DFT results

formula & symmetry & case & theory & result \\
\hline
CaAl$_{2}$Te$_{4}$ & - & (100) slab, about 12 Å thick (on the ordered crystal's own axes), with S for the outermost Te & HSE12 & conduction band minimum below the vacuum level 3.3 eV \\
tetragonal Ti$_{2}$NbSb & #123 & - & TM & average DOS within approximately ±0.2 eV of the Fermi level 0.799 states/eV per atom; mean magnitude of the group velocity on the Fermi surface 3.118 10⁵ m/s \\